formula, symmetry, theory, computed Eg [eV]
SrZrN2, I4_1/amd, HSE06, 0.7
CsClO3, R3m, HSE06, 7.0